1. V2NbCu3 [P4/mmm], on the lattice of V2NbIr3: SevenNet-0 (machine-learned potential) second-order elastic constant C<sub>11</sub> 107.4 GPa, second-order elastic constant C<sub>12</sub> 101.2 GPa, second-order elastic constant C<sub>13</sub> 114.2 GPa, second-order elastic constant C<sub>33</sub> 125.2 GPa, second-order elastic constant C<sub>44</sub> 83.13 GPa
2. Mg<sub>3</sub>Zn<sub>3</sub>S<sub>4</sub>Se<sub>2</sub> [P3m1, No. 156], -1% uniaxial strain along [1-100]: DFT-HSE06 theoretical E<sub>gap</sub> 3.0 eV
3. NbAu<sub>2</sub>Zn [Fm-3m, No. 225]: vdW-DF2 (remark: without LO-TO splitting) highest-frequency Γ mode without LO–TO splitting 108 1/cm
4. PbB2ZrO6 [R-3], at 4 GPa: DFT-HSE06 volume 12 Å³ per atom